First-principles data

Compound & System & Theory & Remark & Stable charge q between the valence and conduction band edges of a-InGa$_{3}$Zn$_{2}$O$_{8}$ [e] \\
\hline
an O vacancy near the interface of amorphous Al2O3 on amorphous InGa3Zn2O8 & 5.2 Å into the amorphous Al2O3 from interface 1 & DFT-r2SCAN & one site in one model; shallow levels aren't counted; a lower structure may be missing & 2 \\
a-HfO$_{2}$/a-InGa$_{3}$Zn$_{2}$O$_{8}$ interface with a nearby oxygen vacancy & 4.4 Å into the amorphous HfO2 from interface 1, at a site bonded to 3 Hf & HISS & one site in one model; shallow levels aren't counted; the defect moves or rebonds away from this site; a lower structure may be missing & 2 \\